DFT results

Q: What does r2SCAN+rVV10 shifted to the HSE06 gap give for BiZnSr2P in #11?
A: The refractive index at long wavelengths is 3.23, the electronic permittivity is 10.5, the refractive index at 589 nm is 4.05, the birefringence at long wavelengths is 0.769, the birefringence at 589 nm is 0.552 and the onset of direct absorption at 1 per μm is 0.95 eV.

Task: estimate the r2SCAN+rVV10 result for DyPSeS3 in #2.
Answer: formation energy -1.16 eV/atom